α-La2W2O9, arsenic-for-tungsten substitution (5-fold site), 1 in 4 by HSE => a-axis lattice constant 7.040 Å, b lattice parameter 7.241 Å, lattice constant c 7.258 Å, mean distance between the dopant and its 5 nearest neighbours 1.773 Å, volume change per atom -2.086 %
InSn11O6F6Br6 (P1, No. 1) by GGA-PBEsol => a-axis lattice constant 7.990 Å, b lattice parameter 8.831 Å, lattice constant c 8.832 Å
Ca3Pt8In intermetallic (R3m, No. 160), tin-for-indium substitution, 1 in 4 by r²SCAN => a-axis lattice constant 5.394 Å, lattice constant c 26.38 Å, mean distance between the dopant and its 16 nearest neighbours 3.193 Å, volume change per atom 0.087 %
IrRh2Pt intermetallic (P4/mmm, No. 123), manganese-for-rhodium substitution, 1 in 16 by r²SCAN => a-axis lattice constant 2.714 Å, lattice constant c 7.723 Å, mean distance between the dopant and its 12 nearest neighbours 2.714 Å, volume change per atom -0.002 %
BeCdO2 (I-42d) by HSE => a-axis lattice constant 4.624 Å, lattice constant c 7.748 Å
Ba11CaSi24 (barium calcium silicide) (R-3m, No. 166) by r²SCAN => a-axis lattice constant 14.29 Å, lattice constant c 15.17 Å
Mg2Cd2ZnTe5 (magnesium cadmium zinc telluride) (Cm, No. 8) by r²SCAN => a-axis lattice constant 7.876 Å, b lattice parameter 4.547 Å, lattice constant c 18.78 Å
SrNiCu2 intermetallic (R3m, No. 160) by r²SCAN => a-axis lattice constant 4.135 Å, lattice constant c 15.44 Å, crystal density 5.958 g/cc, average nearest-neighbour interatomic distance 2.520 Å, shortest interatomic distance 2.399 Å